Calculated properties

## bixbyite In2O3, substitutional titanium impurity at the indium site next to an indium vacancy, charge -2, on the In site with 6 O at 2.18 Å and the In site with 6 O at 2.13 to 2.23 Å, atom: O with 1 Ti at 1.93 Å and 2 In at 2.09 to 2.12 Å, 1.9 Å from the defect
PBEsol ΔSCF on r2SCAN geometries results
remark: such values missed their lab check
binding-energy shift of the O 1s photoemission peak from its position in the defect-free material: -1.05 eV